First-principles data

crystal; system; functional; remark; E_B(Hf 4f7/2) (adsorbate-free surface E_vac = 0, calibrated to one experimental line) [eV]
a-HfO₂ with F coverage of 6.7 nm⁻²; "surface Hf atom (bonded to 4 O and 2 F, and to O of the adsorbate; 3.3 Å below the adsorbate-free surface's top heavy atom) beside intact adsorbed H2O2, coverage 0.84 per nm²"; PBEsol ΔSCF on r2SCAN+rVV10 geometries; "its lab check passed, but had no case like this; one small patch, and a learned potential made the glass; the surface is metastable, as it has a lower form; its calibration, in a metal, may not carry over; a bond of the surface opens; less sure for a transition metal in a compound"; 22.32